crystal & case & theory & Si-H bond length (min.) [Å] & longest Si-H bond [Å] & distance between the silicon and oxygen atoms [Å] \\
\hline
gaseous SiH3O & name: siloxy radical & ωB97X-D3(BJ) & 1.482 & 1.487 & 1.668 \\